First-principles data

crystal; system; theory; result
wurtzite AlN doped with 45.8% Sc on the cation sites; zero external stress, random alloy modelled by one Al26Sc22N48 SQS; r²SCAN+rVV10; "average QTAIM atomic charge of Al 2.49 e; average QTAIM atomic charge of Sc 1.88 e; average QTAIM atomic charge of N -2.21 e"
B3 (zinc blende) AlN substitutionally doped with 8.33 cation% Be and 8.33 anion% O; zero external stress, random alloy modelled by one Al44Be4N44O4 SQS; r²SCAN+rVV10; "average QTAIM atomic charge of Al 2.50 e; average QTAIM atomic charge of Be 1.74 e; average QTAIM atomic charge of N -2.49 e; average QTAIM atomic charge of O -1.76 e"